Computed values

amorphous InGaZnO4 (cooled at 3 K/ps), O atom (of a hydroxyl; neighbours Zn at 2.01 Å (which has 4 O), Zn at 2.03 Å (4 O), In at 2.19 Å (6 O); H at 1.004 Å; 1.0 Å from the defect) at interstitial H (charge +1; as a hydroxyl; nearest metals Zn at 2.4 Å, Zn at 2.4 Å, In at 2.6 Å, Zn at 2.7 Å and In at 2.9 Å) / LAK on r2SCAN geometries (remark: such values missed their lab check; a learned potential made the glass) / C_Q(¹⁷O) -4.48 MHz / asymmetry parameter η of the electric field gradient tensor 0.51